With r2SCAN+SOC + Boltzmann transport with a constant mean free path, we obtain for Pd6Ca5Ge6 (space group Im-3m) (r2SCAN-relaxed structure) (remark: the same calculation in r2SCAN missed its lab check; the mean Hall coefficient's sign depends on the scattering that is assumed) an ordinary Hall coefficient R0 in the weak-field limit at 295 K (negative for electron-like carriers) of 3.70 ×10⁻¹⁰ m³/C.
Calculations on individual Ir atom on a free-standing 1H-MoTe2 monolayer in which O occupies one Te site of the upper Te plane (adsorbed from above) with r2SCAN+rVV10 (remark: this method missed its lab check) yield a z coordinate relative to the sheet's mid-plane of 1.80 Å.